First-principles data

- Ru(0001), with a full layer of H in fcc hollows, surface Ru atom (bonded to 4 H and 9 Ru, and to Al of the adsorbate; 0.2 Å above the adsorbate-free surface's top heavy atom; one of 2 alike) beside intact adsorbed AlH3(NMe3), coverage 0.99 per nm²: PBEsol ΔSCF on r²SCAN+rVV10 geometries (remark: its lab check passed, but had no case like this) E_B(Ru 3d5/2) (E_F = 0, calibrated to one experimental line) 279.91 eV, Ru 3d5/2 CLS relative to the substrate component -0.08 eV